First-principles data

Q: What does DFT (r2SCAN) give for neutral Hf_{Ti} in HfTi2MoN4 (P-3m1) (32-atom cell)?
A: The mean outward relaxation of the nearest neighbours around the defect is 0.053 Å and the max. displacement of host atoms is 0.141 Å.

Q: What does DFT (r2SCAN) give for neutral V_{N} (site 2 of 4) in Zr4NbCN4 (R3m) (30-atom cell)?
A: The mean outward relaxation of the nearest neighbours around the defect is 0.061 Å and the max. displacement of host atoms is 0.069 Å.

Q: What does DFT (r2SCAN) give for a neutral Mg-on-Ga antisite in MgAu8Ga2 (P-1) (33-atom cell)?
A: The mean outward relaxation of the nearest neighbours around the defect is 0.025 Å and the max. displacement of host atoms is 0.178 Å.

Task: estimate the DFT (r2SCAN) result for neutral Va_{V} in Ta3VN4 (P-6m2) (32-atom cell).
Answer: mean outward relaxation of the nearest neighbours around the defect 0.105 Å and max. displacement of host atoms 0.140 Å

Task: estimate the DFT (r2SCAN) result for neutral V_{Ag} (4-fold site) in Sr2Ag3GaAl4 (P-4m2) (30-atom cell).
Answer: mean outward relaxation of the nearest neighbours around the defect -0.035 Å and max. displacement of host atoms 0.195 Å

Task: estimate the DFT (r2SCAN) result for neutral V_{Ga} (site 3 of 4) in InGa4NAs4 (Cm) (30-atom cell).
Answer: mean outward relaxation of the nearest neighbours around the defect -0.229 Å and max. displacement of host atoms 0.248 Å

Q: What does DFT (PBEsol) give for neutral V_{H} (4-fold site) in ScCoH3 (Cmcm) (40-atom cell)?
A: The mean outward relaxation of the nearest neighbours around the defect is 0.011 Å and the max. displacement of host atoms is 0.090 Å.

Task: estimate the DFT (r2SCAN) result for a neutral Cd vacancy (site 3 of 5) in Cd5Hg2S6Se (Imm2) (28-atom cell).
Answer: mean outward relaxation of the nearest neighbours around the defect 0.036 Å and max. displacement of host atoms 0.069 Å

Task: estimate the DFT (r2SCAN) result for a neutral Y vacancy in YZnGa2 (P4/mmm) (32-atom cell).
Answer: mean outward relaxation of the nearest neighbours around the defect -0.160 Å and max. displacement of host atoms 0.190 Å

Q: What does DFT (PBEsol) give for neutral V_{Ru} in RuAgO4 (C2/c) (24-atom cell)?
A: The mean outward relaxation of the nearest neighbours around the defect is 0.698 Å and the max. displacement of host atoms is 0.905 Å.

Task: estimate the DFT (PBEsol) result for neutral V_{Si} in Ba2Ir2SnSi (P4mm) (24-atom cell).
Answer: mean outward relaxation of the nearest neighbours around the defect -0.080 Å and max. displacement of host atoms 0.182 Å

Q: What does DFT (r2SCAN) give for neutral Nb_{Mo} in Ta6NbMo (Cmmm) (32-atom cell)?
A: The mean outward relaxation of the nearest neighbours around the defect is 0.052 Å and the max. displacement of host atoms is 0.061 Å.

Task: estimate the DFT (r2SCAN) result for neutral Cu_{Lu} in LuCu2O4 (I41/a) (28-atom cell).
Answer: mean outward relaxation of the nearest neighbours around the defect -0.023 Å and max. displacement of host atoms 0.149 Å

Task: estimate the DFT (r2SCAN) result for neutral V_{La} in La2Ni2Ga (Cmmm) (30-atom cell).
Answer: mean outward relaxation of the nearest neighbours around the defect 0.023 Å and max. displacement of host atoms 0.408 Å

Q: What does r2SCAN+D3(BJ) give for a neutral Se vacancy (site 3 of 6) in In7GaSe6S2 (P1) (32-atom cell)?
A: The mean outward relaxation of the nearest neighbours around the defect is -0.185 Å and the max. displacement of host atoms is 0.457 Å.

Task: estimate the DFT (r2SCAN) result for a neutral S vacancy (site 4 of 6) in Zn7S6Te (R3m) (42-atom cell).
Answer: mean outward relaxation of the nearest neighbours around the defect -0.225 Å and max. displacement of host atoms 0.563 Å

Q: What does DFT (r2SCAN) give for neutral V_{As} in Na4BaAs2 (R-3m) (28-atom cell)?
A: The mean outward relaxation of the nearest neighbours around the defect is 0.067 Å and the max. displacement of host atoms is 0.300 Å.

Task: estimate the DFT (PBEsol) result for neutral S_{Te} (site 4 of 5) in Cd2Zn4STe5 (P1) (24-atom cell).
Answer: mean outward relaxation of the nearest neighbours around the defect -0.198 Å and max. displacement of host atoms 0.229 Å

Q: What does DFT (r2SCAN) give for neutral V_{W} (site 2 of 3) in TaW6Mo (Cmmm) (32-atom cell)?
A: The mean outward relaxation of the nearest neighbours around the defect is -0.036 Å and the max. displacement of host atoms is 0.085 Å.

Task: estimate the DFT (r2SCAN) result for neutral V_{Mg} in Mg2Pt5Cu (I4/mmm) (32-atom cell).
Answer: mean outward relaxation of the nearest neighbours around the defect -0.043 Å and max. displacement of host atoms 0.073 Å

Q: What does DFT (PBEsol) give for a neutral Hf vacancy in MgMnHfSe4 (Imma) (28-atom cell)?
A: The mean outward relaxation of the nearest neighbours around the defect is 0.004 Å and the max. displacement of host atoms is 0.332 Å.

Q: What does DFT (r2SCAN) give for a neutral O vacancy (next to 1 Ir) in La6IrO12 (R-3) (38-atom cell)?
A: The mean outward relaxation of the nearest neighbours around the defect is 0.216 Å and the max. displacement of host atoms is 0.304 Å.

Q: What does DFT (r2SCAN) give for neutral Ni_{Sb} (4-fold site) in La2IrNi4Sb3 (P-4m2) (30-atom cell)?
A: The mean outward relaxation of the nearest neighbours around the defect is 0.005 Å and the max. displacement of host atoms is 0.392 Å.

Task: estimate the DFT (r2SCAN) result for neutral Zr_{Zn} in Zr2RuZn3 (R-3m) (24-atom cell).
Answer: mean outward relaxation of the nearest neighbours around the defect 0.073 Å and max. displacement of host atoms 0.099 Å